Pd_Mo defect 1.2 Å beneath the Si-terminated hexagonal MoSi2(10-11) surface | rev-vdW-DF2 | height of Pd above the clean surface's top atoms: -1.27 Å | displacement of Pd from the lattice site: 0.12 Å | distance from Pd to the nearest Si: 2.51 Å | Bader charge of Pd: -0.62 e | largest displacement of a host atom: 0.18 Å